rock-salt AgF [Fm-3m] was studied in r²SCAN, where its magnetic moment per atom equals 0.00 μB/atom.
Within HSE, cubic Bi$_{3}$Sb$_{5}$O$_{12}$ [I$\bar{4}$3m, No. 217] is found to have a computed E$_{gap}$ of 3.78 eV.
Within r²SCAN, CsCo6Ge8 [P6/mmm] is found to have a V/N of 18.3 Å3/atom.
triclinic GaClF$_{2}$ [P$\bar{1}$, No. 2] was studied in HSE06+D3, where its magnetic moment per atom equals 0.00 μB/atom.
Within r²SCAN, rhombohedral Zn$_{5}$Ga$_{2}$O$_{8}$ [R3m, No. 160] is found to have a V/N of 11.2 Å3/atom.
Hf2TaC2Sb [P63/mmc] was studied in r²SCAN, where its bulk modulus K equals 191 GPa.
Within DD-r2SCANH with spin-orbit coupling, Pb2BeSi2O7 [C2/c] is found to have a computed E$_{gap}$ of 5.31 eV.
monoclinic PbTi$_{2}$O$_{6}$ [C2/m, No. 12] was studied in HSE, where its formation energy equals -2.36 eV/atom.
Au2CrAl [I4/mmm] was studied in r²SCAN, where its magnetic moment per atom equals 0.00 μB/atom.
triclinic (NH$_{4}$)$_{4}$Rb$_{4}$NaCd$_{6}$InF$_{24}$ [P$\bar{1}$, No. 2] was studied in HSE, where its computed E$_{gap}$ equals 5.29 eV.
tetragonal bismuth indate [I4/m, No. 87] was studied in r²SCAN, where its formation energy equals -1.41 eV/atom.
Within r²SCAN, K5TeSe2 [I4/m] is found to have a formation energy of -1.21 eV/atom.
Within HSE, rhombohedral MgWN$_{2}$ [R3m, No. 160] is found to have a computed E$_{g}$ (direct) of 2.53 eV.
cubic ZnRh$_{2}$Se$_{4}$ [Fd$\bar{3}$m, No. 227] was studied in r²SCAN, where its mass per unit volume equals 6.83 g/cc, its E$_{hull}$ (compound itself excluded from the hull) equals 5 meV/atom and its E$_{coh}$ equals 3.81 eV/atom.
Within r2SCAN+rVV10, tetragonal CsLiZn$_{10}$Al$_{2}$ [I4/m, No. 87] is found to have a bulk modulus K of 70 GPa.
Within HSE, Ba3AlBi3 [Cmce, #64] is found to have a computed E$_{gap}$ of 0.76 eV.
In the lab, Bi2S3 (Pnma) shows a band gap of 1.3 eV (direct) and a density of 6.8081 g/cm³ (bismuthinite, stibnite type, 299 K, X-ray diffraction). In the lab, Bi2S3 (Pnma) shows a smallest direct gap of 1.7 eV (electrodeposited film). Within HSE06+D3, orthorhombic bismuth(III) sulfide [Pnma, No. 62] is found to have a computed E$_{g}$ (direct) of 1.92 eV, a computed E$_{g}$^SOC of 1.38 eV, a mass per unit volume of 7.23 g/cc and an E$_{hull}$ (compound itself excluded from the hull) of -91 meV/atom.
Within r²SCAN, tetragonal RaLa$_{9}$Ge$_{2}$S$_{8}$ [P4/nmm, No. 129] is found to have a γ (most stable face and termination) of 0.38 J m-2 and a Φ (lowest-energy face, lowest-energy termination) of 2.31 eV.
Within r²SCAN, orthorhombic TmZrGa$_{4}$ [Imm2, No. 44] is found to have a formation energy of -0.65 eV/atom.
Within r²SCAN, orthorhombic indium titanate(101) surface [Pnma, No. 62] is found to have an E$_{vac}$ − E$_{VBM}$ of 6.64 eV.
Measurements on SnWO4 (phase not stated) find a formation enthalpy of -1163 kJ/mol (298 K). SnWO4 [Pnma] was studied in r²SCAN, where its formation energy equals -1.96 eV/atom.
Within r²SCAN, tetragonal Cs$_{2}$Cu$_{6}$P$_{5}$ [I4/mmm, No. 139] is found to have a V/N of 20.1 Å3/atom.
Within r²SCAN, triclinic KBa$_{7}$Sr$_{7}$Gd(O$_{2}$)$_{16}$ [P1, No. 1] is found to have a V/N of 15.6 Å3/atom.
Within r²SCAN, Ti3Ga2N2 [R-3m] is found to have a formation energy of -1.25 eV/atom.
Within r²SCAN, tetragonal NaSnSb$_{2}$ [I$\bar{4}$2d, No. 122] is found to have a mass per unit volume of 5.13 g/cc, an E$_{hull}$ (compound itself excluded from the hull) of 192 meV/atom, an E$_{coh}$ of 2.41 eV/atom and a DOS at the Fermi level of 0.53 per eV per atom.
cubic BaPdSi [P2$_{1}$3, No. 198] was studied in r²SCAN, where its bulk modulus K equals 68 GPa.
hexagonal Mo$_{5}$P$_{6}$ [P$\bar{6}$m2, No. 187] was studied in r²SCAN, where its formation energy equals -0.66 eV/atom.
hexagonal LaIr$_{3}$B$_{2}$(11$\bar{2}$2) surface [P6/mmm, No. 191] was studied in r2SCAN+rVV10, where its WF equals 3.68 eV.
Within r²SCAN, ScAlZr2N2 [P63/mmc] is found to have a bulk modulus K of 164 GPa.
The (100) surface of Ge5TeS9 [P-4] was studied in r²SCAN, where its surface formation energy equals 0.46 J m-2.
Within derived from HSE06, and from the study of self-trapping (r2SCAN, with the carrier's self-interaction removed), with any spin-orbit correction, HgBeF4 [I41/amd] is found to have a computed separation of the self-trapped hole level from the CBM (any SOC correction included in the gap) of 1.38 eV.
Hf9ZrInGa3C6Sb [P3m1] was studied in GGA-PBEsol, where its mass per unit volume equals 10.96 g/cc, its E$_{hull}$ (compound itself excluded from the hull) equals 40 meV/atom and its DOS at the Fermi level equals 0.28 per eV per atom.